FeCo2Be (P4/mmm) | r2SCAN meta-GGA | formation energy from the elements: -0.2 eV per atom
LuZr2Te2 (I4mm) | DFT (PBE) | formation energy from the elements: -0.7 eV per atom
Ac2CrMoO6 (P2_1/c) | r2SCAN+U | formation energy from the elements: -3.1 eV per atom
arsenous iodide (AsI3) (R-3) | HSE06+D3 | formation energy from the elements: -0.2 eV per atom [experimental value: formation enthalpy = -13.6 kcal/mol (298 K)]
NaSnO(AsO4) (C2/c) | DFT (PBE) | formation energy from the elements: -1.5 eV per atom
La3Gd3AuBi2 (P-62m) | r2SCAN meta-GGA | formation energy from the elements: -0.8 eV per atom
Cd2GeSe4 (Pnma) | HSEsol | formation energy from the elements: -0.5 eV per atom
Fe2CoRh (Fm-3m) | DFT (PBE) | formation energy from the elements: 0.0 eV per atom